We ran DFT (r2SCAN) on a P-for-O substitution (P_O) in o-HfO2 [Pca21] (site 4a, local environment Hf: 3, O: 1, mean bond length at the site 2.21 Å) and found that its shortest P–Hf separation, defect charge 0 is 2.37 Å, its Δr(P) from the lattice site, q = 0 is 0.44 Å, its shortest P–Hf separation, defect charge -1 is 2.36 Å and its Δr(P) from the lattice site, q = -1 is 0.55 Å.

When a P interstitial defect (P_i) in ordered Hf0.5Zr0.5O2 [P21] (chemically ordered alloy) is calculated with hybrid DFT (HSE06) (remark: the guest may have taken a host atom's site), the shortest P–Hf separation, defect charge -3 is 2.38 Å.